First-principles data

compound & system & functional & remark & decadic logarithm of the barrier-crossing frequency per vacant site in s⁻¹ from the gas at 1 Torr and 25 °C & decadic logarithm of the barrier-crossing frequency per vacant site in s⁻¹ from the gas at 1 Torr and 250 °C & decadic logarithm of the barrier-crossing frequency per vacant site in s⁻¹ from the gas at 1 Torr and 600 °C & log10 of the rate constant in s⁻¹ for reaction from the adsorbed state at 25 °C & log10 of the rate constant in s⁻¹ for reaction from the adsorbed state at 250 °C & log10 of the rate constant in s⁻¹ for reaction from the adsorbed state at 600 °C \\
\hline
Si(100)-(2×1):F with one F per dimer atom & etch step (*Si)2(*SiF)SiF + HF(g) → (*Si)(*SiF)SiF2 + *SiH (HF breaking the Si-Si back bond; doped with As; As in place of a subsurface Si, two bonds from the site), 1.18 nm² cell & transition-state theory on r²SCAN+rVV10 & this method missed its lab check on barriers; a state is metallic, and so sensitive to the k-mesh; for very heavy doping, and the dopant's effect is uncertain by about 0.1 eV & -15.5 & -7.5 & -3.1 & -13.2 & -2.2 & 3.6 \\